Simulation summary

r²SCAN, harmonic predicts that rhombohedral CuTi₃S₆ in R3̄ (element: Cu) has a single-axis r.m.s. atomic displacement √⟨u²⟩ of Cu at T = 298 K (r2SCAN meta-GGA) of 0.140 Å.